{"formula": "single Cu adatom on one pseudomorphic layer of Nb grown on Mo(110)", "xc": "transition-state theory on RPBE with r2SCAN+rVV10's prefactor", "remark": "not checked against measurements; the added element's arrangement is assumed", "rate per path of hopping in the easiest direction (25 °C) [s⁻¹]": 2.6e+08, "rate per path of hopping in the easiest direction (100 °C) [s⁻¹]": 1.4e+09, "rate per path of hopping in the easiest direction (250 °C) [s⁻¹]": 1e+10, "rate per path of hopping in the easiest direction (400 °C) [s⁻¹]": 2.9e+10}
{"formula": "gaseous CI2", "case": "name: diiodomethylene", "xc": "PBE0-D3(BJ)//ωB97X-D3(BJ)", "electronic energy of the triplet relative to the singlet [eV]": 0.20}
{"formula": "organosilicate glass (SiCOH) with one methyl group to each Si (modelled as Si22C22O33H66)", "case": "reaction Si-O + NH3 → Si-NH2 + H-O of one molecule with one Si-O bond, at one 1.63 Å bond picked as typical, with the attacked Si bonded to 3 O and 1 C, and the leaving O to 2 Si at an angle of 133° to the bond", "xc": "r2SCAN+rVV10", "remark": "barely checked against measurements; the glass is a bond-switching model; probably about 0.2 eV too low, to judge by coupled cluster on molecules", "transition-state energy (relative to the free gas and the empty glass) [eV]": 1.51, "activation barrier (from the molecule's lowest state beside the bond) [eV]": 1.66}
{"formula": "Si(100)-(2×1) with Br-saturated dimers (1 Br on each dimer Si)", "case": "one impact of a neutral 25 eV Ar atom, incident along the normal, aimed at a point 0.1 Å from the highest atom, which is Br, on a line that passes 0.10 Å from Br 2.1 Å above the top and 0.70 Å from Si at the top, slab at 0 K, depths below the host's highest atom, negative above it", "xc": "r2SCAN molecular dynamics", "remark": "one trajectory, not a mean", "depth of the projectile (at 1.2 fs) [Å]": -5.97, "depth of the projectile (at 7.1 fs) [Å]": -5.32, "depth of the projectile (at 13 fs) [Å]": -4.67, "depth of the projectile (at 19.2 fs) [Å]": -4.03, "depth of the projectile (at 26.8 fs) [Å]": -3.50, "depth of the projectile (at 33.9 fs) [Å]": -3.56}
{"formula": "adsorption system of H2O on hydroxylated TiO2(001) (anatase), 4.7 terminal OH nm^-2", "case": "associative (non-dissociative) adsorption at 0.78 nm⁻²", "xc": "r2SCAN+rVV10", "remark": "the real surface's reconstruction is left out", "shortest hydrogen bond (O-H···O, from the surface's H to the acceptor) [Å]": 1.57, "largest change in O-H bond length on adsorption [Å]": 0.024}
{"formula": "[Cu(NH3)3(H2O)2]²⁺(aq) + NH3(aq) ⇌ [Cu(NH3)4(H2O)]²⁺(aq) + H2O", "xc": "ωB97M-V/SMD//B3LYP-D4 with 12 explicit outer waters", "remark": "this method missed its lab check; the method's mean absolute error on like measurements is 1.8 log units", "log10 of the binding constant at 25 °C": 3.5, "standard Gibbs energy of reaction at 25 °C [kJ/mol]": -20.2}
{"formula": "amorphous In-Ga-Zn-O (In:Ga:Zn = 1:1:2)", "case": "In atom (neighbours O at 2.02, 2.05, 2.10, 2.13 and 2.33 Å; nearest metal Ga at 3.04 Å; 5.16 Å from the defect) at an O vacancy (charge +1; the missing O was bonded to 1 In, 1 Ga and 2 Zn; nearest metals Zn at 1.8 Å, In at 2.0 Å, Zn at 2.3 Å, Ga at 2.5 Å and Zn at 3.2 Å)", "xc": "LAK on r2SCAN geometries", "remark": "not checked against measurements; a learned potential made the glass; it may ionize in a larger cell; the isotropic part lacks core polarization; this form is never the stable one in HSE06", "isotropic ¹¹⁵In hyperfine coupling [MHz]": 85.0, "principal ¹¹⁵In hyperfine value (smallest in size) [MHz]": 82.0, "principal ¹¹⁵In hyperfine value (middle in size) [MHz]": 83.0, "principal ¹¹⁵In hyperfine value (largest in size) [MHz]": 89.0}
{"formula": "Tc–In pair (neutral atoms, isolated)", "case": "lowest state found, referenced to the free atoms", "xc": "scalar-relativistic CCSD(T)", "remark": "not checked against measurements", "interaction energy (1.5 Å apart) [eV]": 29.79, "interaction energy (1.6 Å apart) [eV]": 19.72, "interaction energy (1.8 Å apart) [eV]": 7.729, "interaction energy (2 Å apart) [eV]": 2.284, "interaction energy (2.2 Å apart) [eV]": 0.058, "interaction energy (2.4 Å apart) [eV]": -0.672}
{"formula": "adsorbed Al(CH3) on the Al/Rh-terminated (110) surface of RhAl", "case": "supercell area of 1.01 nm²", "xc": "rev-vdW-DF2", "remark": "at best metastable in rev-vdW-DF2", "work function (9.9 per nm²) [eV]": 3.86}
{"formula": "Al-terminated L12 Al3Sc(100) with one adsorbed H atom per cell", "case": "surface area per cell: 134 Å²", "xc": "PBEsol + Boltzmann transport", "remark": "the same calculation in r2SCAN missed its lab check on pure metals", "diffuseness 1 - p of electron scattering (share of drift momentum lost, 0 if specular)": 0.114, "added resistivity times thickness per surface of a thick film [μΩ cm nm]": 3.05, "diffuse-scattering cross-section per defect [Å²]": 12.8, "rise in resistivity times thickness over the clean surface's, scaled to one defect per nm² [μΩ cm nm]": 3.40}
{"formula": "Cr-doped tetragonal (P42/nmc) ZrO2 with Cr on 18.8% of cation sites and compensating vacancies on 4.69% of O sites", "case": "zero stress, one Zr26Cr6O61 special quasirandom structure (SQS)", "xc": "r2SCAN+rVV10", "remark": "this method missed its lab check; the tetragonal cell is distorted, and is tetragonal only on average", "mean static permittivity (at fixed strain)": 27.4, "lowest principal static permittivity (at fixed strain)": 23.2, "middle principal static permittivity (at fixed strain)": 27.3, "highest principal static permittivity (at fixed strain)": 31.7}
{"formula": "[GeCl2(OH)3]⁻ in aqueous solution", "case": "singlet, trigonal-bipyramidal structure", "xc": "ωB97M-V/SMD//B3LYP-D4 with no outer waters", "lowest Wiberg bond order from Ge to Cl": 0.42, "highest Wiberg bond order from Ge to Cl": 0.70, "Wiberg bond order from Ge to hydroxide": 0.74}
{"formula": "gaseous BiPh", "case": "name: phenylbismuth", "xc": "ωB97X-D3(BJ)", "Hirshfeld charge on the Bi atom [e]": 0.17, "Hirshfeld charge on the phenyl ligand [e]": -0.16, "Hirshfeld spin population on the Bi atom": 1.84, "Hirshfeld spin population on the phenyl ligand": 0.16}
{"formula": "the reaction SiHCl3* → SiCl3* + H* on Co/Si-terminated CoSi(100) precovered with 7.7 O per nm²", "case": "1.17 nm² cell", "xc": "rev-vdW-DF2", "remark": "not checked against measurements; the surface itself rearranges; the layer rearranges into a lower form than its reference; an adsorbed state may be short-lived; it may split as it lands; the layer has a lower arrangement that the search missed", "reaction energy (each species adsorbed separately) [eV]": -1.29}
{"formula": "RhSi", "sg": "No. 198", "case": "interstitial Rh", "xc": "DFT (r2SCAN)", "remark": "this method missed its lab check on diffusion in compounds", "migration barrier [eV]": 1.18, "activation energy of diffusion, formation plus migration (stoichiometric crystal at 300 °C) [eV]": 5.29}
{"formula": "gas-phase dissociation ZnMe(Me-amd)⁺ → Zn(Me-amd) + CH3⁺", "case": "Me-amd: N,N'-dimethylacetamidinato", "xc": "ωB97M-V//ωB97X-D3(BJ)", "remark": "not checked against measurements", "dissociation energy at 0 K [eV]": 5.60}
{"formula": "monoclinic HfO2", "sg": "P21/c", "case": "C on O's site next to N on O's site, in its lowest form at each charge", "xc": "DFT (r2SCAN)", "remark": "not checked against measurements", "relaxation volume (charge +3, Fermi level at the valence band top) [Å³]": 3.4, "relaxation volume (charge +3, Fermi level at the conduction band bottom) [Å³]": 6.1, "slope of the formation energy with tensile biaxial strain in the (001) plane (charge +3, Fermi level at the valence band top) [meV/%]": -75, "slope of the formation energy with tensile strain under uniaxial stress along [100] (charge +3, Fermi level at the valence band top) [meV/%]": 40}
{"formula": "C", "sg": "No. 227", "case": "substitutional Cu atom, charge -2, spin 1/2, about Cs symmetry, nucleus: C with 4 C at 1.53 to 1.55 Å, 3.87 Å from the atom with the most spin, mean of 2 alike", "xc": "hybrid DFT (HSE06)", "principal ¹³C hyperfine value (smallest in size) [MHz]": 13.8, "principal ¹³C hyperfine value (middle in size) [MHz]": 14.0, "principal ¹³C hyperfine value (largest in size) [MHz]": 18.7, "core-polarization part of the isotropic ¹³C hyperfine coupling [MHz]": -1.24}
{"formula": "reaction 1.321 TaSi2(s) + TaF5(g) → 0.4643 Ta5Si3(s) + 5/4 SiF4(g)", "xc": "rev-vdW-DF2", "remark": "this method missed its lab check, putting depositions too far uphill", "electronic reaction energy [eV]": -1.24, "reaction free energy with each gas at 1 bar (200 °C) [eV]": -1.23, "reaction free energy with each gas at 1 bar (300 °C) [eV]": -1.24, "reaction free energy with each gas at 1 bar (400 °C) [eV]": -1.24}
{"formula": "ZrO2 (polar orthorhombic Pca2₁) doped with Lu on 12.5% of the cation sublattice and charge-balanced by vacancies on 3.12% of O sites", "case": "fully relaxed, one Zr28Lu4O62 SQS, uniform switching through the tetragonal P4_2/nmc structure", "xc": "HSE06 on r2SCAN+rVV10 geometries", "remark": "not checked against measurements; the path passes a structure below both polar states", "switching barrier [meV per formula unit]": 10.0}
{"formula": "pristine Cu(111)", "case": "reaction [C5HF6O2]* + HfCp(NMe2)3 → NMe2* + [C5HF6O2]Hf(C5H5)(NMe2)2* (HfCp(NMe2)3 = (cyclopentadienyl)tris(dimethylamido)hafnium) at a full inhibitor layer of hexafluoroacetylacetone (enol) (bound by Hhfac → C5HO2F6* + ½ H2; 2.7 per nm²), less one molecule per cell,, 1.48 nm² surface unit cell, gas-phase pressure of 10 Pa", "xc": "transition-state theory on r2SCAN+rVV10", "remark": "not checked against measurements; the product can fall back, so it assumes a further step that takes 1 s; with estimated vibrations", "log10 of the net rate per site in s⁻¹, ignoring competing reactions (150 °C)": -6.8, "log10 of the net rate per site in s⁻¹, ignoring competing reactions (250 °C)": -8.5, "log10 of the net rate per site in s⁻¹, ignoring competing reactions (350 °C)": -9.6}
{"formula": "fluorosilicate glass (SiOF) with 7% F (modelled as Si36F8O68)", "case": "one HCl molecule, at one cell's bottleneck, centred 2.53 Å from the nearest atom of the undisturbed glass, closest contact H to F 1.75 Å, at the transition state", "xc": "r2SCAN+rVV10", "remark": "the glass is a bond-switching model", "Bader charge of the molecule [e]": 0.02, "bond length in the molecule [Å]": 1.284, "largest displacement of an atom of the glass [Å]": 0.72, "strain energy of the glass [eV]": 0.29}
{"formula": "polar Pca2_1 HfO2(001) slab between the O faces of two RuO2(100) electrodes shorted together", "case": "8 cation planes thick, rutile RuO2 strained to fit the film, abrupt single-domain model, polarization counted from cubic fluorite, planes counted from the interface that the polarization points away from", "xc": "r2SCAN+rVV10", "remark": "not checked against measurements; an electrode reconstructed", "density of states at the Fermi level in cation plane 7 [per eV per cation]": 0.0028, "density of states at the Fermi level in cation plane 8 [per eV per cation]": 0.059}
{"formula": "gaseous AlMe2(iPr)", "case": "name: isopropyldimethylaluminium", "xc": "PBE0-D3(BJ)//ωB97X-D3(BJ)", "vertical ionization energy [eV]": 8.60, "adiabatic ionization energy [eV]": 7.73}
{"formula": "CF3COOH adsorbed at the bare (0001) face of α-Al2O3", "case": "associative (non-dissociative) adsorption at 0.73 nm⁻²", "xc": "r2SCAN+rVV10", "remark": "at best metastable, as a reacted form is lower in r2SCAN+rVV10; a bond of the surface opens", "deformation energy of the surface [eV]": 2.02, "deformation energy of the adsorbate [eV]": 2.68, "interaction energy of the deformed adsorbate and surface [eV]": -6.16, "nonlocal dispersion term of the adsorption energy [eV]": -0.38}
{"formula": "Mo(CO)6(a) → Mo(CO)5(a) + CO(a) at the Si-terminated MoSi2(112) surface, tetragonal polymorph", "xc": "r2SCAN+rVV10//rev-vdW-DF2", "remark": "the same calculation in rev-vdW-DF2 missed its lab check", "activation barrier from the adsorbed reactant [eV]": 0.76, "energy of the transition state relative to the gas-phase reactant [eV]": 0.14}
{"formula": "amorphous SiO2 surface with an OH density of 4.1 nm⁻²", "case": "tricarbonyl(cycloheptatriene)molybdenum adsorbed on a full inhibitor layer of acetic acid (bound by AcOH + OH* → C2H3O2* + H2O; 3.4 per nm²), surface cell area 1.45 nm²", "xc": "transition-state theory on ωB97M-V//r2SCAN+rVV10", "remark": "not checked against measurements; one patch of a glass that a learned potential made; the slab has a lower form; with estimated vibrations", "Arrhenius activation energy of molecular desorption (250 °C) [eV]": 0.69, "log10 of the rate constant of molecular desorption in s⁻¹ (150 °C)": 9.7, "log10 of the rate constant of molecular desorption in s⁻¹ (250 °C)": 11.3, "log10 of the rate constant of molecular desorption in s⁻¹ (350 °C)": 12.3}
{"formula": "TaN(001)/a-HfO2/TaN(001) stack with 4.8 excess O nm⁻² and an interstitial H", "case": "N = 8.0×10¹³ cm⁻², 1.8 Å from the electrode's outermost plane at interface 1", "xc": "DFT (PBEsol)", "remark": "one site in one model; not checked against measurements", "formation energy at the electrode's Fermi level (against H2 molecules) [eV]": 0.22}
{"formula": "one Br atom on free-standing monolayer h-BN with a divacancy", "case": "at the transition state for passing through", "xc": "r2SCAN+rVV10", "remark": "bonds of the sheet break open", "net spin moment [μB]": 1}
{"formula": "vacuum-separated Hf0.5Zr0.5O2 (100) slab containing 4 cation planes and constructed from the non-centrosymmetric orthorhombic structure (space group Pca2_1)", "case": "c-axis polarization, alternating hafnium and zirconium planes, uncovered surfaces", "xc": "r2SCAN+rVV10", "remark": "not checked against measurements; it may have no barrier to the lower form; only metastable", "mean cation Bader charge in cation layer 1 (counted from the polarization's positive face) [e]": 2.59, "mean cation Bader charge in cation layer 2 (counted from the polarization's positive face) [e]": 2.66, "mean cation Bader charge in cation layer 3 (counted from the polarization's positive face) [e]": 2.66, "mean cation Bader charge in cation layer 4 (counted from the polarization's positive face) [e]": 2.60}
{"formula": "AlN(10-10), with one NH2 on each top Al and one H on each top N", "case": "band of the rock of CH3 bonded to C (mixed with the rock of CH2 bonded to C and N; the 3rd highest in wavenumber of 3 such; 2 modes per cell) at the reacting site after the step N-H* + Hf(NEtMe)4 → N-Hf(NEtMe)3* + HNEtMe, 0.9 nm² cell", "xc": "DFT (PBEsol)", "remark": "not checked against measurements; the product may have lower forms", "infrared intensity (per cell, field normal to the surface) [km/mol]": 1.3}
{"formula": "NbN/GaN/NbN stack in short circuit ((0001)-oriented wurtzite film, N-terminated (111) electrodes)", "case": "thickness 8 cation planes, B1-NbN strained in plane to the ferroelectric, atomically sharp interfaces, monodomain", "xc": "PBEsol in Quantum ESPRESSO on r2SCAN+rVV10 geometries", "remark": "the same calculation in HSE06 missed its lab check; in GaN, electron barriers came out too high and hole barriers too low", "electron barrier (interface that the polarization points away from) [eV]": 1.24, "electron barrier (interface that the polarization points toward) [eV]": 0.88, "hole barrier (interface that the polarization points away from) [eV]": 0.70, "hole barrier (interface that the polarization points toward) [eV]": 1.06}